* orthorhombic Rb5KS3 (rubidium potassium sulfide) (Pnma): r2SCAN+rVV10 mass density 3.12 g/cm³, decomposition energy (negative if stable) 0 meV per atom, cohesive energy E_c 2.83 eV/atom
* tetragonal Ba1 F8 Te1 (I-4): r²SCAN total magnetic moment per atom 0.00 Bohr magnetons per atom
* tetragonal Ba4Bi2O (barium bismuth oxide) (I-42d): r2SCAN+rVV10 mass density 5.96 g/cm³, decomposition energy (negative if stable) 270 meV per atom, cohesive energy E_c 3.87 eV/atom
* monoclinic F4 Ge3 O4 (P2/m): r²SCAN calculated VBM–CBM gap 3.37 eV